DFT results

Q: What does HSE06 give for a Ni_Si center in elemental silicon (charge +1, spin 1/2, about C3v symmetry, nucleus: Si with 4 Si at 2.35 to 2.36 Å, 5.87 Å from the atom with the most spin, mean of 3 alike) (remark: sensitive to the k-mesh; the isotropic part lacks core polarization)?
A: The isotropic hyperfine interaction with the ²⁹Si nucleus is -14.0 MHz and the anisotropic HF interaction constant b for ²⁹Si (defined by A∥ = a + 2b) is -4.13 MHz.